First-principles data

- alpha-quartz SiO2, O_{i}, net spin 1 μB at charge -1 and 0 μB at charge -2, in a metastable form at charge -2: HSE06 hybrid DFT (remark: such values missed their lab check) ΔE_rel at q = -1, initial geometry q = -2 1.86 eV, electron–phonon coupling strength (Huang–Rhys factor) in charge state -1, from the geometry of charge state -2 53, accepting-mode phonon energy ħΩ for charge state -1, along the -1/-2 configuration coordinate 30 meV, ΔE_rel at q = -2, initial geometry q = -1 2.20 eV, electron–phonon coupling strength (Huang–Rhys factor) in charge state -2, from the geometry of charge state -1 53, accepting-mode phonon energy ħΩ for charge state -2, along the -1/-2 configuration coordinate 37 meV
- monoclinic HfO2, As_{O}, on the O site with 3 Hf neighbours at a mean 2.08 Å, net spin 0 μB at charge +7 and 1 μB at charge +6: HSE06 hybrid DFT (remark: it has rearranged away from the named sites; one charge is never the lowest (negative U); an unsure charge correction; such values missed their lab check) ΔE_rel at q = +7, initial geometry q = +6 2.24 eV, electron–phonon coupling strength (Huang–Rhys factor) in charge state +7, from the geometry of charge state +6 71, accepting-mode phonon energy ħΩ for charge state +7, along the +7/+6 configuration coordinate 29 meV, ΔE_rel at q = +6, initial geometry q = +7 2.27 eV, electron–phonon coupling strength (Huang–Rhys factor) in charge state +6, from the geometry of charge state +7 84, accepting-mode phonon energy ħΩ for charge state +6, along the +7/+6 configuration coordinate 25 meV